DFT results

Compound  Symmetry  System  Method  Remark  Result
Ti2AlO  P6_3/mmc  -  WC  -  average DOS within approximately ±0.2 eV of the Fermi level 0.612 states/eV per atom
Ba3Zn2Sn4  C2/m  -  DFT-HSE06  -  average DOS within approximately ±0.2 eV of the Fermi level 0.195 states/eV per atom
Pu (plutonium)  Fddd  (010)-plane biaxial strain: +1.2%  TASK  -  average DOS within approximately ±0.2 eV of the Fermi level 1.951 states/eV per atom; ⟨vF⟩ 2.625 10⁵ m/s
GeC (germanium carbide)  P3m1  -  WC  -  average DOS within approximately ±0.2 eV of the Fermi level 0.193 states/eV per atom
MgHfNi4  F-43m  -3.6% biaxial strain in the (001) plane, other dimensions held  DFT-HSE06  -  average DOS within approximately ±0.2 eV of the Fermi level 0.371 states/eV per atom
PdAlF6  C2/m  -  rev-vdW-DF2  doubtful: the average over energy may be far from the value at the Fermi level itself, and can even change the other way  average DOS within approximately ±0.2 eV of the Fermi level 0.716 states/eV per atom
Ta2Ir5Rh  Amm2  -  optB88-vdW  -  average DOS within approximately ±0.2 eV of the Fermi level 0.413 states/eV per atom
TiNbPb2As2  P4mm  -  revTPSS  -  average DOS within approximately ±0.2 eV of the Fermi level 0.444 states/eV per atom